| crystal | symmetry | system | functional | remark | result |
|---|---|---|---|---|---|
| Na6AsPO8 | P23 | at 5 GPa | PBE | doubtful: the cell isn't fully relaxed | conduction-band effective mass 0.47 m_0 |
| Bi2Sb4Se6Te3 | - | isolated sheet, biaxially strained in plane by -2.4% | HSE06@PBE | - | E_vac − E_VBM 5.7 eV |
| TaSbO5 | I4mm, no. 107 | - | PBE | - | calculated bandgap energy 1.9 eV |
| GeSnSSe | R3m | -2% biaxial strain in the (0001) plane | PBEsol | - | lattice constant a 3.897 Å; cell parameter along the c axis 20.36 Å; crystal density 5.625 g/cm^3; ⟨dNN⟩ 2.699 Å; distance from germanium to the closest atom in its first coordination shell 2.671 Å; d_max from Ge to its first coordination shell 2.824 Å |